Computed values

Calculations on Ba2SiSe2S2 (space group P21/m) with r2SCAN+rVV10 yield a Bader partial charge averaged over Ba sites of 1.50 e, a Bader partial charge averaged over Si sites of 2.49 e, a Bader partial charge averaged over Se sites of -1.30 e and a Bader partial charge averaged over S sites of -1.45 e.
With r²SCAN, we obtain for La6CN2F3 (space group C2/m) a Bader partial charge averaged over La sites of 1.42 e, a Bader partial charge averaged over C sites of -2.06 e, a Bader partial charge averaged over N sites of -1.87 e and a Bader partial charge averaged over F sites of -0.91 e.